DFT results

TaTe2 (tantalum(IV) telluride), vanadium on the Ta site in a sheet, 1 out of 12 by PET-OMat-S (machine-learned potential) -> substitution energy E_sub 0.0 eV
MoTaCN (P-3m1, No. 164), neutral point defect Ta_Mo, 32-atom supercell by DFT (r2SCAN) -> reflectance at 589 nm 54.96 %, refractive index at 589 nm 3.540, extinction coefficient k at 589 nm 3.290, refractive index at 193 nm 2.067, extinction coefficient k at 193 nm 1.886
AuPtSc (I4mm, No. 107) by hybrid DFT (HSE06) -> isotropic shear modulus μ (Hill approximation) 46.71 GPa, modulus of elasticity (Hill average) 126.2 GPa, elastic stiffness coefficient c11 166.9 GPa, elastic stiffness coefficient c12 137.4 GPa, elastic stiffness coefficient c13 110.0 GPa, elastic stiffness coefficient c33 219.4 GPa
(10-11) Ir6Ta7 surface (R-3m, No. 166), thickness t = 8.9 Å by r2SCAN+SOC -> workfunction 4.6 eV
(001) RhSc3 surface (Pnma, No. 62), thickness t = 9.0 Å by hybrid DFT (HSE06) -> workfunction 2.9 eV
Al6P5Sb (P3m1), Zn substituting for Al (site 5 of 6), 16.7% Zn by DFT (r2SCAN) -> unit-cell edge length a 3.908 Å, unit-cell parameter c 19.66 Å, average distance from the dopant site to its 4 nearest neighbors 2.393 Å, change in cell volume per atom -0.686 %
Hf2VN3 (P-3m1) by DFT (r2SCAN) (remark: doubtful) -> mean density of states in a window of roughly ±0.2 eV centred on EF 0.475 states/eV per atom
Ag4Au3Mg2 (C2/m, No. 12) by r2SCAN+SOC -> mean density of states in a window of roughly ±0.4 eV centred on EF 0.264 states/eV per atom
Sn2SrSe3 (P-3m1, No. 164) by SevenNet-0 (machine-learned potential) -> cell volume per atom 29 A^3/atom
Pt6FeV2 (P-62m, No. 189) by TM (remark: not the ground state; doubtful: it includes the strain energy of another functional's geometry) -> formation enthalpy -0.4 eV/atom
SnCdSeTe (R3m, No. 160), neutral point defect Te_Se, vs. pure elements, 28 atoms/cell by optB88-vdW (remark: doubtful: it includes the strain energy of another functional's geometry) -> defect formation enthalpy ΔHf 0.2 eV
NaNdO2 (I41/amd) by PBEsol+SOC -> mean density of states in a window of roughly ±0.2 eV centred on EF 1.386 states/eV per atom, highest spin magnetic moment among all atomic sites 2.800 μ_B, maximum absolute local orbital moment 2.730 μ_B
8H-zinc monosulfide, point defect I_S (site 1 of 4), 1 out of 32 by r2SCAN+rVV10 (remark: doubtful: the moment doesn't fit the electron count, so bands are partly filled on this k-mesh) -> theoretical widest DOS gap near the Fermi level EF 1.703 eV, theoretical ε(lowest unoccupied) − ε(highest occupied) 0.000 eV [experimental value: undoped ZnS (8H, P63mc): band gap 3.83 eV]
(110) Al5Co4Nb surface (P4/mmm, No. 123), thickness t = 8.0 Å by DFT (PBEsol) -> workfunction 4.7 eV
TiClI2 (Cmcm, No. 63), neutral point defect V_Cl, 32-atom supercell by HSE06+D3(BJ) -> theoretical widest DOS gap near the Fermi level EF 0.770 eV, theoretical ε(lowest unoccupied) − ε(highest occupied) 0.770 eV, total spin magnetic moment of the cell 7 μ_B, highest spin magnetic moment among all atomic sites 0.902 μ_B
(110) Mo3Ti surface (Fm-3m, No. 225), thickness t = 8.8 Å by SCAN+rVV10 -> mean density of states in a window of roughly ±0.2 eV centred on EF 0.934 states/eV per atom